DFT results

RPBE run on Rh(111)/bcc Ta(110) CSL heterointerface containing Ti, one impurity atom per 0.75 nm², near-coincidence match of 6:5 surface cells, in-plane rotation 19.5°, misfit accommodated by straining the tantalum -0.4% and -2.4% (remark: not checked against measurements; an idealized interface, with no sites tried inside the Ta) finished: minimum segregation energy over all sites, relative to a substitutional site in bulk Rh (negative if bound) = 0.04 eV
r²SCAN run on manganese segregated at the Rh(111)∥N-terminated wz-AlN(000-1) coincidence interface, one impurity atom per 0.75 nm², near-coincidence match of 4:3 surface cells, in-plane rotation 30°, misfit accommodated by straining AlN -0.1% and -0.1% (remark: not checked against measurements; an idealized interface, with no sites tried inside the AlN) finished: minimum segregation energy over all sites, relative to a substitutional site in bulk Rh (negative if bound) = -0.59 eV
r²SCAN run on Ni at the coincidence interface of Rh(111) with N-terminated WC-type TaN(0001), substituting on the most compressed Rh site, one solute atom per 1.00 nm², matched at 16:13 surface cells, rotated by 13.9°, TaN strained by 1.5% and 1.5% (remark: not checked against measurements; an idealized interface, with no sites tried inside the TaN) finished: ΔE_seg (bulk Rh substitutional reference, negative = exothermic segregation) = -0.30 eV
GGA-PBEsol run on interfacial Ag in the Rh(111)/Ti-TiN(111) coincidence interface (Ti-terminated TiN), one impurity atom per 1.00 nm², near-coincidence match of 16:13 surface cells, in-plane rotation 13.9°, misfit accommodated by straining TiN -0.4% and -0.4% (remark: not checked against measurements; an idealized interface, with no sites tried inside the TiN) finished: minimum segregation energy over all sites, relative to a substitutional site in bulk Rh (negative if bound) = -0.30 eV
r²SCAN run on fcc Rh Σ7 (321)[-111] symmetrical tilt boundary containing Ta, Rh substitutional site, 3.4 Å off the boundary plane, 1 solute/0.81 nm² (remark: this method missed its lab check) finished: ΔE_seg (bulk Rh substitutional reference, negative = exothermic segregation) = 0.02 eV
r²SCAN run on Ru at the coincidence interface of Rh(111) with cubic (3C) SiC(111) terminated by Si, solute replacing the most open Rh atom, one per 0.75 nm², 4:3 surface-cell coincidence, 30° rotation, strain on SiC 0.7% and 0.7% (remark: not checked against measurements; an idealized interface, with no sites tried inside the SiC) finished: ΔE_seg (bulk Rh substitutional reference, negative = exothermic segregation) = 0.41 eV